DFT results

Within PET-MAD-S 1.6 (machine-learned potential), CuTiZr2 (P4/mmm) (remark: doubtful: it relaxed to a cell whose proportions differ from the given one's by over 8%; without LO-TO splitting) is found to have a highest zone-center phonon frequency of 210 cm⁻¹.
Within DFT-r2SCAN, MoHgO4 (C2/c) (+2.4% (100) biaxial strain) is found to have a strain normal to the (100) plane of -1.679 %.
GaPd2Sc (P4/mmm) was studied in rev-vdW-DF2, where its density of states within about 0.2 eV of the Fermi level equals 0.573 states/eV per atom and its mean Fermi velocity equals 4.733 10⁵ m/s.
Within DFT-HSE06, W3V2 (R-3m) is found to have an elastic constant C33 of 331.5 GPa, an elastic constant C44 of 119.0 GPa, a Poisson's ratio (Hill average) of 0.346, a longitudinal speed of sound in a polycrystal of 5.236 km/s, a transverse speed of sound in a polycrystal of 2.542 km/s and an elastic Debye temperature of 347.5 K.
FeRuHfSc (F-43m) was studied in DFT-HSE06, where its volume equals 15.9 Å³ per atom.
Within DFT-PBEsol, NiCuZnAl (F-43m) is found to have a density of states within about 0.2 eV of the Fermi level of 0.329 states/eV per atom, a mean Fermi velocity of 9.248 10⁵ m/s, a shear modulus (Hill average) of 52.04 GPa, a Young's modulus (Hill average) of 140.3 GPa, an elastic constant C11 of 173.3 GPa and an elastic constant C12 of 144.2 GPa.
Within MACE-MPA-0 (machine-learned potential), Fe3PbGe2 (P-6m2) is found to have a bulk modulus of 94 GPa.
Within MACE-MPA-0 (machine-learned potential), CuSr2O4 (I4/mmm) is found to have a lowest optical phonon at the zone centre (negative if imaginary) of 111.8 cm⁻¹.
Within DFT-PBEsol, KBrI2 (P63/mmc) is found to have a formation energy of -0.93 eV per atom.
Within DFT-r2SCAN, Zn2La2AsSbO2 (P4mm) (remark: without LO-TO splitting) is found to have a highest zone-center phonon frequency of 409 cm⁻¹.
NaS (P-1) was studied in DFT-r2SCAN, where its lowest optical phonon at the zone centre (negative if imaginary) equals 94.25 cm⁻¹, its mean electronic relative permittivity equals 3.385 and its long-wavelength refractive index (mean over directions) equals 1.840.
Within DFT-r2SCAN, PdNi2Co (R-3m) (remark: without LO-TO splitting) is found to have a highest zone-center phonon frequency of 290 cm⁻¹.
Zn6CuMn (P4/mmm) (+2% biaxial strain in (001), no Poisson relaxation) was studied in PBEsol+DMFT, where its largest lasting moment of a d shell in the paramagnet equals 2.887 μB and its largest instantaneous moment of a d shell equals 3.119 μB.
Ga3InTe10 (Cm) was studied in DFT (LDA) (remark: doubtful: it includes the strain energy of another functional's geometry), where its energy of mixing from In2Te5 and Ga2Te5 in the Cc structure equals 3.225 meV/atom.
Within PET-OMAD-S (machine-learned potential), ScGe (P21/m) is found to have a highest zone-centre vibration of the computed cell of 272.9 cm⁻¹.
In3Al2GaSb6 (P31m) (-0.75% biaxial strain in the (0001) plane) was studied in SevenNet-0 (machine-learned potential), where its energy relative to the unstrained cell equals 0.717 meV/atom and its mean in-plane stress, positive in tension equals -0.452 GPa.